First-principles data

| Formula | Space group | System | Functional | Remark | log10 of the equilibrium association constant K = [XY]/([X][Y]) in dilute solution at 100 °C (pair and free-solute concentrations per host atom) | log10 of the equilibrium association constant K = [XY]/([X][Y]) in dilute solution at 400 °C (pair and free-solute concentrations per host atom) |
|---|---|---|---|---|---|---|
| copper | Fm-3m | W_Cu-O_i pair, supercell, N_sites = 108 | PBEsol on rescaled r2SCAN geometries | not checked against measurements; only an order of magnitude, with no vibrational entropy | 10.2 | 6.0 |
| aluminum | Fm-3m | Ru-F complex (substitutional Ru and off-center substitutional F on two Al sites), supercell, N_sites = 108 | RPBE on rescaled r2SCAN geometries | not checked against measurements; takes r2SCAN's k-mesh correction, which is too large for this functional; may include binding to the vacancy beside F; may not be converged with the k-mesh; only an order of magnitude, with no vibrational entropy | 3.2 | 2.3 |
| tantalum | Im-3m | H_i-N_i defect pair, supercell, N_sites = 108 | PBEsol on rescaled r2SCAN geometries | not checked against measurements; only an order of magnitude, with no vibrational entropy | 1.2 | 0.9 |